Relaxed structures from a DFT study of interstitial H near the interface of amorphous HfO2 on amorphous In2O3

They can include metastable forms and reference structures, such as a clean host or a free molecule. Learned potentials proposed many of the starting structures, and made any amorphous part.

A periodic cell (HHf40In52O158, charge +1), relaxed in r2SCAN:
251
Lattice="11 0 0 0 11 0 0 0 26.2338" pbc="T T T"
O 10.879 9.497 0.014
Hf 7.717 8.143 0.218
Hf 5.583 5.483 0.328
O 9.522 7.152 0.268
O 5.832 9.468 0.261
O 10.982 4.585 0.426
O 3.892 6.45 0.527
In 9.83 0.238 0.629
O 1.065 0.839 0.567
In 1.805 5.703 0.583
O 7.728 0.88 0.745
O 2.72 3.686 0.994
O 2.786 9.683 1.111
In 5.727 0.346 1.391
In 0.765 2.913 1.411
In 4.304 8.294 1.404
O 3.783 1.279 1.592
O 6.514 7.181 1.643
O 8.669 9.349 1.665
O 9.909 1.99 1.885
In 10.731 8.334 1.896
In 7.93 2.859 2.042
O 5.583 4.607 2.105
O 1.52 7.258 2.085
In 2.127 0.156 2.447
O 6.1 2.021 2.641
In 4.189 3.073 2.697
O 1.023 4.763 2.9
O 8.238 4.689 3.106
O 0.205 10.189 3.077
O 5.633 10.165 3.226
O 1.377 1.957 3.29
In 7.495 9.175 3.33
O 4.267 7.492 3.386
In 6.471 5.95 3.453
In 10.157 5.338 3.606
O 10.019 7.454 3.726
In 2.367 6.441 3.792
In 10.3 1.416 3.909
O 8.261 1.958 4.077
O 3.506 4.515 4.178
O 7.152 7.579 4.508
O 2.698 10.552 4.487
In 6.348 0.939 4.555
O 4.346 1.999 4.644
In 1.579 3.605 4.661
O 10.432 3.419 4.758
In 4.25 9.041 4.836
In 0.815 9.591 5.043
O 7.904 10.406 4.95
O 2.252 8.041 5.292
In 8.291 3.6 5.438
O 6.403 5.017 5.409
O 1.285 5.586 5.574
In 8.961 7.525 5.631
O 10.73 0.464 5.693
O 9.238 5.496 5.683
In 4.797 3.71 5.814
In 3.213 0.867 6.114
O 5.124 10.69 6.146
O 6.7 2.402 6.188
O 1.845 2.557 6.445
O 10.384 8.877 6.474
O 4.637 7.905 6.621
In 9.014 10.55 6.659
In 10.771 4.92 7.006
In 2.628 6.718 7
In 6.03 6.329 7.124
O 7.599 7.88 7.192
O 4.189 5.185 7.256
O 9.661 3.088 7.43
In 0.339 1.577 7.53
O 4.226 2.32 7.464
O 1.902 10.871 7.567
In 6.031 1.35 7.828
In 5.761 9.316 7.836
O 1.574 5.007 8.144
O 7.434 10.758 8.081
O 10.135 6.461 8.304
O 10.154 0.072 8.397
In 2.969 3.587 8.527
O 7.303 5.145 8.584
O 1.748 7.677 8.628
In 0.37 9.217 8.554
O 4.741 10.922 8.968
In 8.317 7.128 9.054
O 5.918 7.623 9.089
In 8.708 3.473 9.323
O 1.524 2.139 9.365
In 2.688 0.311 9.537
O 6.636 2.383 9.562
In 0.714 6.034 9.738
O 9.562 8.833 9.712
O 10.451 4.339 10.007
In 8.68 10.796 10.001
In 6.029 4.486 10.139
O 4.04 4.142 10.2
O 1.328 9.998 10.38
O 9.324 1.795 10.625
In 5.622 0.806 10.785
O 6.713 9.993 10.834
In 0.362 2.845 11.102
In 5.869 7.999 11.118
O 7.929 7.215 11.165
O 3.643 1.005 11.296
O 7.795 4.245 11.295
O 3.551 7.53 11.424
O 1.67 4.799 11.522
O 0.423 7.169 11.456
O 5.683 5.907 11.711
In 9.629 8.252 11.837
In 1.795 8.725 11.903
In 3.655 5.307 12.004
O 8.991 10.273 12.094
H 3.817 7.828 12.315
In 8.277 2.574 12.409
O 6.681 1.218 12.483
O 1.061 1.688 12.775
In 7.647 5.788 12.78
O 10.214 3.683 12.86
In 3.125 2.115 12.965
In 0.212 5.515 12.971
O 4.443 3.652 13.151
O 5.767 8.657 13.152
In 7.09 10.281 13.198
O 0.163 9.026 13.335
O 9.46 6.775 13.427
O 3.08 9.004 13.549
In 10.186 10.816 13.697
O 9.251 1.617 14.023
O 3.95 6.1 14.149
O 7.208 3.531 14.169
O 1.525 4.069 14.263
O 3.673 0.966 14.59
Hf 0.16 2.67 14.563
O 6.658 6.052 14.593
O 8.77 9.37 14.662
Hf 5.383 4.325 14.836
O 0.767 6.486 14.769
Hf 4.533 8.111 14.801
In 2.24 10.425 14.821
O 6.89 0.362 15.138
O 0.509 0.557 15.152
Hf 10.443 7.989 15.189
Hf 2.415 5.527 15.535
Hf 7.944 2.235 15.618
O 9.689 3.631 15.658
O 1.194 8.859 15.745
O 6.24 8.469 15.815
O 3.579 3.876 15.933
O 3.876 9.755 16.07
Hf 4.928 0.648 16.208
O 5.895 2.621 16.249
O 9.201 6.524 16.269
O 3.359 7.21 16.353
Hf 7.147 6.836 16.48
Hf 8.05 10.076 16.512
O 9.144 0.821 16.567
O 0.917 2.467 16.584
O 5.693 5.363 16.732
O 10.007 9.317 16.892
Hf 9.397 4.728 17.294
Hf 0.102 0.811 17.412
O 1.734 5.083 17.383
Hf 2.257 8.536 17.416
O 8.035 3.228 17.484
O 6.238 10.732 17.487
O 3.648 1.18 17.623
Hf 2.566 3.152 17.66
O 7.806 8.369 17.783
O 1.499 10.43 17.891
Hf 6.244 3.993 18.031
O 0.647 7.495 18.126
O 7.652 5.616 18.259
O 4.401 3.443 18.563
O 10.609 4.458 18.793
Hf 9.912 8.629 18.831
O 8.476 10.389 18.805
O 10.073 1.579 19.036
O 1.492 1.699 18.951
Hf 6.56 9.683 19.142
O 3.169 9.068 19.207
Hf 2.921 0.171 19.388
Hf 1.201 5.84 19.382
O 5.824 7.849 19.378
O 2.131 3.913 19.647
O 3.134 6.305 19.561
O 9.053 7.198 19.908
O 4.961 10.735 19.918
Hf 0.235 2.942 20.147
O 6.129 4.475 20.095
Hf 7.14 6.409 20.229
O 10.491 9.914 20.256
Hf 8.941 0.602 20.429
Hf 4.09 3.669 20.538
Hf 4.021 7.685 20.523
O 7.203 1.801 20.592
O 0.5 7.433 20.647
O 3.658 1.708 20.794
O 7.193 10.24 21.058
O 0.284 4.917 21.19
O 1.921 10.759 21.211
O 9.581 2.487 21.346
O 8.43 5.134 21.29
O 5.475 6.661 21.514
Hf 5.63 0.779 21.552
Hf 0.846 9.104 21.74
Hf 7.452 3.489 21.838
Hf 9.899 6.531 21.847
O 1.09 2.473 21.999
O 3.198 4.73 21.985
O 7.8 7.591 21.996
O 2.779 8.07 22.053
O 5.373 2.849 22.156
O 9.325 0.124 22.376
O 10.012 8.525 22.643
O 4.255 10.92 22.73
Hf 2.474 1.066 22.826
Hf 8.051 9.558 22.889
Hf 1.321 4.446 23.031
O 6.461 4.785 23.197
O 0.651 6.459 23.213
Hf 10.233 1.784 23.292
Hf 6.489 6.805 23.387
O 6.783 0.326 23.508
O 8.213 2.777 23.519
Hf 4.442 4.402 23.622
O 6.164 8.836 23.638
O 0.815 0.593 23.826
O 2.995 2.825 23.816
O 1.156 9.036 23.826
O 9.212 6.279 23.897
O 10.758 3.654 24.015
O 4.566 6.438 23.977
Hf 2.626 7.31 24.016
O 2.503 5.227 24.514
Hf 5.031 10.302 24.538
Hf 10.476 7.87 24.69
O 8.586 9.014 24.802
O 3.144 0.434 24.866
O 3.527 8.914 24.919
O 9.359 1.116 25.021
Hf 7.435 1.774 25.107
In 9.405 4.752 25.334
O 6.898 6.557 25.42
O 4.99 3.879 25.51
O 5.491 1.125 25.583
O 1.279 7.367 25.614
Hf 1.784 10.097 25.557
In 3.548 2.245 25.878
O 7.841 3.603 26.194

A periodic cell (HHf40In52O158, charge +1), relaxed in r2SCAN:
251
Lattice="11 0 0 0 11 0 0 0 26.2338" pbc="T T T"
O 10.881 9.493 0.014
Hf 7.716 8.146 0.215
Hf 5.58 5.482 0.331
O 9.523 7.146 0.263
O 5.84 9.47 0.255
O 10.991 4.587 0.424
O 3.896 6.457 0.533
In 9.835 0.239 0.626
O 1.07 0.832 0.57
In 1.81 5.709 0.586
O 7.731 0.88 0.745
O 2.724 3.688 0.995
O 2.801 9.675 1.117
In 5.731 0.344 1.39
In 0.77 2.914 1.413
In 4.327 8.294 1.426
O 3.785 1.277 1.593
O 6.512 7.19 1.651
O 8.673 9.346 1.663
O 9.914 1.992 1.881
In 10.728 8.332 1.901
In 7.932 2.858 2.042
O 5.582 4.609 2.108
O 1.518 7.258 2.093
In 2.133 0.151 2.451
O 6.101 2.019 2.641
In 4.191 3.07 2.7
O 1.022 4.762 2.904
O 8.234 4.688 3.109
O 0.208 10.187 3.076
O 5.636 10.151 3.215
O 1.383 1.955 3.289
In 7.501 9.162 3.331
O 4.277 7.478 3.404
In 6.463 5.95 3.464
In 10.155 5.339 3.609
O 10.011 7.455 3.732
In 2.369 6.434 3.796
In 10.303 1.412 3.903
O 8.263 1.953 4.072
O 3.507 4.506 4.184
O 7.151 7.575 4.519
O 2.702 10.541 4.489
In 6.351 0.929 4.553
O 4.355 1.989 4.645
In 1.576 3.603 4.665
O 10.43 3.413 4.753
In 4.26 9.027 4.858
O 7.906 10.405 4.941
In 0.818 9.583 5.041
O 2.262 8.035 5.294
In 8.289 3.595 5.431
O 6.405 5.008 5.42
O 1.284 5.583 5.579
O 10.736 0.464 5.69
O 9.239 5.489 5.68
In 8.957 7.517 5.653
In 4.802 3.697 5.818
In 3.22 0.858 6.111
O 5.127 10.669 6.148
O 6.707 2.387 6.192
O 1.857 2.551 6.443
O 10.383 8.881 6.468
In 9.016 10.553 6.649
O 4.638 7.883 6.654
In 10.765 4.929 7.014
In 2.639 6.715 7.002
In 6.04 6.304 7.157
O 7.594 7.874 7.204
O 4.189 5.166 7.263
O 9.674 3.083 7.43
In 0.345 1.579 7.523
O 4.229 2.301 7.471
O 1.897 10.865 7.565
In 6.033 1.333 7.831
In 5.781 9.282 7.866
O 1.581 5.011 8.147
O 7.439 10.742 8.077
O 10.099 6.475 8.295
O 10.152 0.079 8.392
In 2.988 3.596 8.532
O 7.305 5.121 8.597
O 1.728 7.698 8.597
In 0.365 9.239 8.554
O 4.747 10.892 8.966
In 8.283 7.142 9.108
O 5.985 7.599 9.14
In 8.721 3.46 9.318
O 1.541 2.136 9.363
In 2.692 0.296 9.521
O 6.666 2.336 9.574
In 0.703 6.072 9.701
O 9.579 8.833 9.718
O 10.454 4.372 9.981
In 8.664 10.778 9.986
O 4.067 4.092 10.216
In 6.052 4.445 10.167
O 1.339 9.995 10.423
O 9.375 1.775 10.632
In 5.648 0.733 10.786
O 6.736 9.938 10.846
In 0.386 2.897 11.066
O 7.961 7.26 11.237
In 5.726 7.952 11.197
O 3.66 0.925 11.292
O 7.852 4.224 11.271
O 3.616 7.397 11.255
O 0.482 7.17 11.443
O 1.69 4.721 11.536
O 5.761 5.838 11.765
In 9.705 8.274 11.843
In 2.043 8.601 11.768
In 3.674 5.383 11.952
O 9.038 10.303 12.083
In 8.284 2.548 12.397
O 6.695 1.188 12.48
O 1.049 1.682 12.757
O 10.223 3.678 12.842
In 7.736 5.779 12.757
In 3.179 2.074 12.909
In 0.245 5.512 12.914
In 10.557 0.075 13.238
O 4.372 3.684 13.151
O 5.76 8.728 13.203
In 7.181 10.267 13.221
O 0.153 9.094 13.322
O 9.569 6.762 13.466
O 2.961 8.922 13.62
O 9.276 1.58 14.004
O 7.192 3.502 14.117
O 4.055 6.071 14.22
H 1.612 7.584 14.311
O 1.34 4.234 14.386
O 1.087 6.774 14.493
O 3.665 0.966 14.567
Hf 0.09 2.705 14.617
O 6.799 6.024 14.588
O 8.658 9.255 14.718
Hf 5.412 4.345 14.791
Hf 4.52 8.1 14.751
In 2.22 10.434 14.848
O 6.883 0.375 15.143
O 0.499 0.584 15.111
Hf 10.338 8.146 15.158
Hf 7.923 2.243 15.599
O 9.629 3.662 15.645
Hf 2.499 5.485 15.582
O 1.141 8.88 15.773
O 3.578 3.843 15.922
O 6.141 8.419 15.883
O 3.852 9.778 16.072
Hf 4.912 0.644 16.195
O 5.891 2.639 16.228
O 9.308 6.57 16.281
O 3.306 7.232 16.348
Hf 7.172 6.857 16.439
Hf 8.043 10.129 16.513
O 9.117 0.876 16.582
O 0.865 2.475 16.607
O 5.691 5.388 16.685
O 10.024 9.451 16.903
Hf 9.385 4.755 17.307
Hf 0.066 0.781 17.401
O 1.722 5.084 17.381
Hf 2.24 8.548 17.429
O 8.015 3.251 17.475
O 6.219 10.738 17.481
O 3.641 1.2 17.616
Hf 2.543 3.121 17.683
O 7.845 8.393 17.756
O 1.513 10.447 17.887
Hf 6.224 4.019 17.995
O 7.649 5.644 18.226
O 0.634 7.515 18.157
O 4.383 3.474 18.55
O 10.597 4.463 18.798
Hf 9.887 8.639 18.809
O 8.451 10.413 18.81
O 10.075 1.566 19.042
O 1.487 1.697 18.955
Hf 6.548 9.691 19.137
O 3.165 9.067 19.217
Hf 2.915 0.173 19.391
Hf 1.192 5.846 19.398
O 5.833 7.852 19.374
O 2.119 3.912 19.647
O 3.13 6.3 19.567
O 9.059 7.198 19.9
O 4.957 10.744 19.912
Hf 0.228 2.94 20.149
O 6.133 4.483 20.07
Hf 7.143 6.413 20.221
O 10.479 9.898 20.246
Hf 8.93 0.608 20.433
Hf 4.092 3.682 20.532
Hf 4.024 7.681 20.524
O 7.199 1.803 20.597
O 0.514 7.416 20.681
O 3.659 1.718 20.784
O 7.18 10.24 21.06
O 0.279 4.913 21.196
O 1.916 10.763 21.208
O 9.574 2.491 21.346
O 8.427 5.137 21.286
Hf 5.622 0.785 21.549
O 5.48 6.657 21.511
Hf 0.843 9.105 21.739
Hf 7.451 3.492 21.837
Hf 9.896 6.533 21.852
O 1.084 2.472 22
O 3.193 4.729 21.984
O 7.801 7.594 21.99
O 5.37 2.86 22.146
O 2.785 8.07 22.054
O 9.325 0.123 22.375
O 10.012 8.527 22.645
O 4.251 10.925 22.729
Hf 2.467 1.067 22.831
Hf 8.047 9.559 22.887
Hf 1.317 4.446 23.037
O 6.462 4.784 23.199
O 0.639 6.452 23.233
Hf 10.229 1.786 23.293
Hf 6.498 6.802 23.387
O 6.781 0.325 23.509
O 8.208 2.773 23.515
Hf 4.441 4.404 23.622
O 6.164 8.833 23.636
O 0.81 0.594 23.825
O 2.992 2.825 23.818
O 1.159 9.036 23.824
O 9.195 6.282 23.895
O 10.752 3.654 24.018
O 4.57 6.438 23.973
Hf 2.631 7.312 24.017
O 2.506 5.23 24.514
Hf 5.033 10.303 24.536
Hf 10.478 7.87 24.691
O 8.586 9.015 24.801
O 3.141 0.43 24.868
O 3.533 8.913 24.914
O 9.357 1.116 25.02
Hf 7.434 1.776 25.109
In 9.406 4.762 25.342
O 6.895 6.557 25.425
O 4.989 3.88 25.51
O 5.49 1.126 25.583
O 1.289 7.38 25.618
Hf 1.792 10.084 25.567
In 3.548 2.242 25.88
O 7.843 3.605 26.195

A periodic cell (HHf40In52O158, net moment 1 μB), relaxed in r2SCAN:
251
Lattice="11 0 0 0 11 0 0 0 26.2338" pbc="T T T"
O 9.529 7.141 0.249
Hf 7.717 8.143 0.217
O 5.856 9.478 0.217
Hf 5.527 5.526 0.308
O 10.998 4.575 0.389
O 1.071 0.835 0.548
O 3.849 6.503 0.513
In 9.848 0.233 0.634
In 1.785 5.717 0.646
O 7.745 0.854 0.729
O 2.722 3.693 0.975
O 2.805 9.693 1.099
In 5.738 0.354 1.37
In 0.767 2.912 1.397
In 4.336 8.321 1.453
O 3.788 1.284 1.572
O 6.454 7.218 1.622
O 8.668 9.324 1.663
O 9.904 1.996 1.874
In 10.717 8.343 1.909
In 7.935 2.894 2.032
O 5.558 4.634 2.074
O 1.514 7.294 2.103
In 2.131 0.161 2.446
O 6.106 2.036 2.608
In 4.19 3.082 2.686
O 1.016 4.784 2.872
O 8.255 4.785 2.935
O 0.185 10.216 3.044
O 5.606 10.156 3.178
O 1.371 1.968 3.269
In 7.479 9.197 3.337
In 6.486 5.945 3.438
O 4.254 7.494 3.414
In 10.139 5.347 3.597
In 2.354 6.457 3.81
O 10.048 7.473 3.755
In 10.279 1.441 3.905
O 8.242 2.041 4.077
O 3.499 4.512 4.167
O 7.163 7.578 4.487
O 2.664 10.562 4.486
In 6.332 0.968 4.55
O 4.349 1.992 4.631
In 1.576 3.612 4.647
O 10.433 3.437 4.747
In 4.216 9.045 4.863
O 7.883 10.469 4.919
In 0.769 9.591 5.021
O 2.224 8.06 5.299
O 6.411 4.996 5.394
In 8.294 3.577 5.543
O 1.283 5.59 5.566
O 10.7 0.478 5.684
O 9.216 5.492 5.65
In 8.951 7.524 5.654
In 4.789 3.706 5.811
In 3.194 0.863 6.125
O 6.685 2.376 6.224
O 5.083 10.668 6.154
O 1.832 2.555 6.428
O 10.351 8.905 6.475
O 4.6 7.889 6.647
In 8.975 10.561 6.658
In 10.759 4.948 6.985
In 2.621 6.738 7.008
In 6.014 6.319 7.13
O 4.17 5.177 7.246
O 7.558 7.885 7.179
O 9.638 3.116 7.427
In 0.323 1.59 7.522
O 4.204 2.318 7.464
O 1.868 10.886 7.613
In 5.998 1.35 7.879
In 5.713 9.311 7.868
O 1.551 5.024 8.144
O 7.396 10.745 8.092
O 10.058 6.466 8.275
O 10.111 0.113 8.398
In 2.963 3.61 8.526
O 7.28 5.138 8.592
O 1.69 7.71 8.6
In 0.365 9.29 8.561
O 4.702 10.928 9.022
In 8.247 7.167 9.08
O 5.939 7.633 9.123
In 8.697 3.496 9.335
O 1.502 2.164 9.364
In 2.653 0.332 9.595
O 6.628 2.365 9.611
In 0.66 6.092 9.688
O 9.555 8.851 9.694
O 10.417 4.403 10.031
In 8.622 10.804 9.988
O 4.031 4.157 10.196
In 6.021 4.469 10.16
O 1.304 10.007 10.478
O 9.346 1.805 10.644
In 5.586 0.806 10.857
O 6.677 9.99 10.894
In 0.36 2.896 11.069
O 7.907 7.297 11.198
In 5.671 8.005 11.168
O 7.809 4.248 11.308
O 3.565 7.45 11.31
O 3.602 1.067 11.354
O 0.447 7.143 11.459
O 1.675 4.707 11.559
O 5.718 5.894 11.724
In 9.669 8.265 11.797
In 3.647 5.415 11.945
In 1.969 8.608 11.86
O 9.029 10.294 12.072
In 8.282 2.575 12.423
O 6.707 1.209 12.521
O 0.993 1.614 12.743
In 7.646 5.836 12.734
O 10.228 3.673 12.885
In 0.222 5.503 12.933
In 3.077 2.237 12.987
O 4.457 3.713 13.123
In 10.562 0.027 13.226
O 5.763 8.707 13.211
In 7.174 10.262 13.198
O 0.123 9.029 13.316
O 9.472 6.763 13.42
O 2.98 9.02 13.661
O 9.285 1.551 14.008
O 7.217 3.514 14.185
O 3.977 6.072 14.187
O 1.567 3.971 14.255
O 3.728 1.059 14.586
Hf 0.119 2.66 14.598
O 6.69 6.051 14.577
O 0.8 6.505 14.704
Hf 4.517 8.067 14.704
O 8.593 9.173 14.697
Hf 5.393 4.331 14.809
In 2.299 10.557 14.875
H 1.677 8.232 15.009
O 0.503 0.535 15.12
Hf 10.277 7.985 15.086
O 6.916 0.357 15.151
Hf 2.407 5.488 15.519
Hf 7.951 2.215 15.601
O 9.693 3.634 15.662
O 1.209 8.785 15.662
O 3.595 3.862 15.94
O 6.062 8.39 15.929
O 3.831 9.782 16.118
Hf 4.96 0.644 16.208
O 5.91 2.606 16.261
O 9.22 6.515 16.255
O 3.263 7.214 16.312
Hf 7.122 6.839 16.45
Hf 8.09 10.09 16.483
O 9.167 0.831 16.579
O 0.916 2.441 16.597
O 5.69 5.358 16.718
O 10.061 9.326 16.825
Hf 9.393 4.733 17.301
Hf 0.104 0.783 17.4
O 1.72 5.059 17.365
O 8.046 3.222 17.476
Hf 2.345 8.535 17.491
O 6.274 10.73 17.48
O 3.673 1.182 17.626
Hf 2.583 3.137 17.653
O 7.845 8.374 17.744
O 1.536 10.403 17.817
Hf 6.252 3.985 18.007
O 0.695 7.523 18.148
O 7.654 5.618 18.24
O 4.413 3.44 18.559
O 10.613 4.455 18.793
Hf 9.924 8.619 18.78
O 8.516 10.375 18.789
O 10.099 1.564 19.029
O 1.515 1.669 18.953
Hf 6.594 9.67 19.12
O 3.216 9.067 19.239
Hf 2.957 0.178 19.39
Hf 1.215 5.83 19.377
O 5.855 7.84 19.388
O 3.147 6.332 19.515
O 2.151 3.906 19.631
O 9.093 7.181 19.874
O 5 10.74 19.897
Hf 0.258 2.929 20.139
O 6.156 4.455 20.08
Hf 7.171 6.391 20.216
O 10.531 9.878 20.218
Hf 8.967 0.587 20.417
Hf 4.122 3.646 20.534
O 7.233 1.781 20.577
Hf 4.06 7.647 20.552
O 0.545 7.396 20.675
O 3.672 1.691 20.784
O 7.225 10.222 21.034
O 0.31 4.898 21.181
O 1.946 10.737 21.201
O 9.605 2.473 21.332
O 8.458 5.117 21.272
O 5.508 6.621 21.517
Hf 5.666 0.755 21.55
Hf 0.869 9.084 21.736
Hf 7.479 3.469 21.819
Hf 9.922 6.518 21.841
O 1.113 2.456 21.985
O 3.228 4.725 21.957
O 7.827 7.577 21.966
O 5.401 2.826 22.135
O 2.807 8.035 22.066
O 9.358 0.101 22.354
O 10.033 8.513 22.632
O 4.273 10.903 22.71
Hf 2.498 1.05 22.819
Hf 8.069 9.542 22.873
Hf 1.339 4.431 23.024
O 6.491 4.759 23.183
O 0.633 6.427 23.232
Hf 10.251 1.767 23.284
Hf 6.559 6.773 23.396
O 6.803 0.294 23.476
O 8.23 2.733 23.488
Hf 4.465 4.399 23.611
O 6.178 8.806 23.604
O 0.837 0.575 23.81
O 3.015 2.817 23.794
O 1.175 9.012 23.823
O 9.174 6.273 23.871
O 10.765 3.642 23.992
O 4.623 6.422 24.005
Hf 2.653 7.294 24.042
O 2.54 5.218 24.474
Hf 5.053 10.281 24.527
Hf 10.487 7.858 24.689
O 3.164 0.428 24.85
O 8.584 8.991 24.785
O 3.543 8.912 24.905
O 9.383 1.085 25.004
Hf 7.462 1.758 25.104
In 9.41 4.758 25.325
O 6.924 6.53 25.431
O 5.51 1.125 25.55
O 4.995 3.887 25.502
O 1.286 7.342 25.611
Hf 1.798 10.096 25.554
In 3.563 2.246 25.866
O 7.879 3.558 26.153
O 10.887 9.486 26.228

A periodic cell (HHf40In52O158, net moment 1 μB), relaxed in r2SCAN:
251
Lattice="11 0 0 0 11 0 0 0 26.2338" pbc="T T T"
Hf 7.712 8.141 0.214
O 5.843 9.478 0.223
Hf 5.527 5.519 0.309
O 9.521 7.151 0.257
O 10.989 4.575 0.385
O 1.062 0.838 0.546
O 3.849 6.496 0.513
In 9.839 0.234 0.633
In 1.78 5.717 0.636
O 7.735 0.859 0.728
O 2.714 3.694 0.975
O 2.796 9.691 1.097
In 5.728 0.355 1.372
In 0.757 2.914 1.394
In 4.326 8.318 1.445
O 3.777 1.285 1.572
O 6.453 7.214 1.622
O 8.656 9.334 1.66
O 9.895 1.999 1.872
In 10.706 8.344 1.904
In 7.923 2.892 2.029
O 5.553 4.631 2.076
O 1.504 7.293 2.097
In 2.119 0.162 2.44
O 6.095 2.036 2.61
In 4.179 3.083 2.684
O 1.002 4.786 2.868
O 8.241 4.774 2.956
O 0.175 10.218 3.04
O 5.599 10.161 3.183
O 1.361 1.971 3.267
In 7.47 9.197 3.333
In 6.474 5.949 3.438
O 4.243 7.5 3.412
In 10.129 5.356 3.594
In 2.344 6.463 3.807
O 10.031 7.483 3.754
In 10.272 1.447 3.902
O 8.233 2.033 4.075
O 3.488 4.518 4.164
O 7.146 7.583 4.49
O 2.655 10.564 4.48
In 6.319 0.967 4.55
O 4.337 1.998 4.63
In 1.564 3.62 4.64
O 10.42 3.443 4.747
In 4.207 9.05 4.862
O 7.867 10.464 4.923
In 0.758 9.596 5.016
O 2.212 8.066 5.302
O 6.394 5.003 5.396
In 8.276 3.584 5.522
O 9.197 5.499 5.643
O 1.266 5.6 5.558
O 10.69 0.482 5.681
In 8.934 7.531 5.658
In 4.774 3.712 5.809
In 3.18 0.871 6.116
O 6.671 2.381 6.22
O 5.07 10.674 6.154
O 1.82 2.564 6.421
O 10.338 8.912 6.475
O 4.585 7.897 6.655
In 8.96 10.575 6.654
In 10.739 4.948 6.971
In 2.601 6.749 7.012
In 6 6.327 7.127
O 4.153 5.187 7.244
O 7.54 7.895 7.183
O 9.617 3.118 7.417
In 0.311 1.6 7.515
O 4.189 2.325 7.464
O 1.86 10.896 7.6
In 5.987 1.365 7.883
In 5.705 9.323 7.866
O 1.534 5.034 8.13
O 7.386 10.759 8.097
O 10.025 6.464 8.267
O 10.1 0.12 8.393
In 2.956 3.63 8.522
In 0.336 9.296 8.543
O 7.256 5.158 8.597
O 1.667 7.718 8.618
O 4.704 10.943 9.03
In 8.222 7.181 9.096
O 5.936 7.661 9.141
In 8.672 3.503 9.321
O 1.497 2.179 9.354
In 2.656 0.358 9.572
O 6.61 2.391 9.613
In 0.621 6.079 9.673
O 9.534 8.854 9.706
O 10.404 4.385 10.013
In 8.614 10.813 9.989
O 4.022 4.173 10.196
In 6.012 4.498 10.178
O 1.282 10.045 10.44
O 9.324 1.815 10.632
In 5.575 0.844 10.873
O 6.668 10.027 10.925
In 0.35 2.891 11.063
O 7.86 7.315 11.234
In 5.67 8.027 11.188
O 7.806 4.287 11.303
O 3.57 7.454 11.269
O 3.583 1.057 11.361
O 0.4 7.142 11.432
O 1.653 4.729 11.551
In 1.941 8.576 11.705
O 5.695 5.907 11.761
In 9.631 8.266 11.826
In 3.627 5.408 11.954
O 9.022 10.306 12.073
In 8.289 2.615 12.409
O 6.697 1.273 12.54
O 0.967 1.61 12.728
In 7.619 5.834 12.796
O 10.228 3.671 12.875
In 0.192 5.508 12.928
In 3.047 2.221 13.007
O 4.459 3.674 13.118
In 10.542 0.021 13.245
O 5.647 8.842 13.226
In 7.172 10.315 13.203
O 0.163 9.032 13.284
O 9.461 6.766 13.429
O 2.861 8.749 13.703
O 9.26 1.573 13.997
O 7.256 3.699 14.194
O 3.938 6.024 14.17
H 2.15 8.277 14.199
O 1.58 3.945 14.251
O 3.668 0.993 14.571
Hf 0.125 2.65 14.597
O 6.5 6.275 14.565
O 0.808 6.494 14.683
O 8.699 9.249 14.696
Hf 5.352 4.364 14.799
Hf 4.711 7.96 14.789
In 2.279 10.488 14.959
O 6.916 0.369 15.14
O 0.49 0.534 15.105
Hf 10.414 8.053 15.107
Hf 2.394 5.49 15.519
Hf 7.951 2.247 15.575
O 9.707 3.643 15.652
O 1.22 8.813 15.703
O 3.599 3.866 15.939
O 6.232 8.472 15.964
O 3.949 9.734 16.012
Hf 4.975 0.624 16.177
O 5.915 2.618 16.204
O 9.245 6.518 16.248
O 3.348 7.171 16.334
Hf 7.211 6.85 16.497
Hf 8.098 10.097 16.485
O 9.139 0.868 16.568
O 0.909 2.415 16.596
O 5.75 5.364 16.709
O 10.081 9.419 16.892
Hf 9.419 4.725 17.298
Hf 0.084 0.744 17.395
O 1.708 5.043 17.362
Hf 2.272 8.481 17.407
O 8.052 3.228 17.457
O 6.276 10.75 17.488
O 3.687 1.165 17.597
Hf 2.58 3.11 17.646
O 7.903 8.369 17.784
O 1.586 10.421 17.787
Hf 6.261 3.983 17.999
O 0.654 7.478 18.123
O 7.686 5.612 18.254
O 4.419 3.433 18.54
O 10.616 4.434 18.8
Hf 9.924 8.62 18.808
O 8.499 10.392 18.804
O 1.515 1.65 18.947
O 10.098 1.55 19.028
Hf 6.589 9.67 19.12
O 3.176 9.038 19.188
Hf 2.949 0.143 19.358
Hf 1.215 5.812 19.38
O 5.858 7.827 19.351
O 3.147 6.294 19.534
O 2.151 3.883 19.621
O 9.081 7.186 19.905
O 4.98 10.693 19.908
Hf 0.262 2.908 20.132
O 6.151 4.458 20.072
Hf 7.163 6.394 20.228
O 10.532 9.892 20.225
Hf 8.955 0.592 20.421
Hf 4.119 3.641 20.518
Hf 4.044 7.663 20.51
O 7.22 1.781 20.577
O 0.533 7.403 20.649
O 3.69 1.681 20.762
O 7.21 10.219 21.04
O 0.312 4.893 21.175
O 1.953 10.729 21.192
O 9.602 2.468 21.331
O 8.454 5.113 21.278
Hf 5.648 0.752 21.541
O 5.494 6.648 21.504
Hf 0.873 9.08 21.73
Hf 7.469 3.469 21.822
Hf 9.92 6.514 21.839
O 1.113 2.448 21.979
O 3.222 4.706 21.953
O 7.816 7.572 21.983
O 2.804 8.038 22.045
O 5.393 2.827 22.137
O 9.344 0.1 22.359
O 10.028 8.51 22.627
O 4.268 10.905 22.714
Hf 2.491 1.044 22.812
Hf 8.061 9.541 22.876
Hf 1.339 4.426 23.016
O 6.478 4.769 23.172
O 0.651 6.433 23.208
Hf 10.246 1.762 23.282
Hf 6.522 6.785 23.391
O 6.795 0.301 23.483
O 8.226 2.745 23.493
Hf 4.455 4.39 23.604
O 6.169 8.816 23.613
O 0.831 0.569 23.803
O 3.009 2.81 23.794
O 1.171 9.011 23.816
O 9.201 6.269 23.881
O 10.767 3.636 23.987
O 4.597 6.422 23.987
Hf 2.64 7.291 24.024
O 2.53 5.213 24.473
Hf 5.042 10.285 24.531
Hf 10.481 7.858 24.687
O 8.581 8.993 24.785
O 3.154 0.426 24.851
O 3.534 8.909 24.9
O 9.376 1.089 25.005
Hf 7.451 1.754 25.099
In 9.406 4.739 25.313
O 6.91 6.535 25.422
O 4.987 3.887 25.498
Hf 1.792 10.091 25.55
O 5.498 1.127 25.554
O 1.279 7.34 25.603
In 3.551 2.246 25.865
O 7.864 3.562 26.154
O 10.882 9.489 26.226
